compound; system; functional; remark; result
amorphous InGaZnO4; 96 O atoms, defect-free, quenched sample 8; r²SCAN with semicore states; "such values missed their lab check; a learned potential made the glass"; "all-site mean magnitude of C_Q (e²qQ/h) for ¹⁷O 3.62 MHz; mean abs(C_Q) of ¹⁷O (48 sites, O–metal CN = 3) 4.61 MHz; mean abs(C_Q) of ¹⁷O (47 sites, O–metal CN = 4) 2.55 MHz"
amorphous In-Ga-Zn oxide (In:Ga:Zn = 1:1:2); 90 O atoms, defect-free, quenched sample 3; r²SCAN; "such values missed their lab check; a learned potential made the glass"; "all-site mean magnitude of C_Q (e²qQ/h) for ¹⁷O 3.29 MHz; mean abs(C_Q) of ¹⁷O (35 sites, O–metal CN = 3) 4.45 MHz; mean abs(C_Q) of ¹⁷O (55 sites, O–metal CN = 4) 2.54 MHz"